Simulation summary

r2SCAN meta-GGA predicts that La6Ag2C (P2_1/c, monoclinic) has a partial DOS of La 5d states at EF per eV and La atom of 1.08, a partial DOS of La 4f states at EF per eV and La atom of 0.092, a partial DOS of Ag 4d states at EF per eV and Ag atom of 0.057 and a partial DOS of C 2p states at EF per eV and C atom of 0.20. r2SCAN+rVV10 gives Cs2MgZn2Se4 (C2/m, monoclinic) an electron effective mass of 0.24 mₑ. r2SCAN+U gives MnSi(BO3)2 (R-3, rhombohedral) a net magnetization of 0.00 μ_B/atom. r2SCAN meta-GGA predicts that LiEuP4O12 (C2/c, monoclinic) has a hull distance of 0.0 meV atom⁻¹, a cohesion energy of 5.42 eV atom⁻¹ and a density of 3.49 g cm⁻³. r2SCAN meta-GGA gives La3Ru2In3 (C2/m, monoclinic) a perceptual lightness L* of 78, a CIELAB a* (+ red, − green) of -3, a CIE b* of 6 and a chroma (C*ab) of 7. r2SCAN meta-GGA gives Ta4WRu3 (I4/mmm) an elastic shear modulus of 103 GPa, an elastic modulus of 273 GPa, a negative ratio of transverse to axial strain of 0.33, a density of 15.8 g cm⁻³, a B of 267 GPa and an AU of 0.04. r2SCAN meta-GGA predicts that Fe3CoRh12 (P4/mmm, tetragonal) has a partial DOS of Fe 3d states at EF per eV and Fe atom of 0.43, a partial DOS of Co 3d states at EF per eV and Co atom of 0.64 and a partial DOS of Rh 4d states at EF per eV and Rh atom of 0.78. r2SCAN+rVV10 predicts that C6H20CuN4O6 (P-1) has a mean Bader atomic volume of nitrogen of 12.9 Å3, a mean Bader atomic volume of hydrogen of 4.3 Å3, a mean Bader atomic volume of copper of 10.4 Å3, a mean Bader atomic volume of carbon of 7.0 Å3 and a mean Bader atomic volume of oxygen of 16.8 Å3.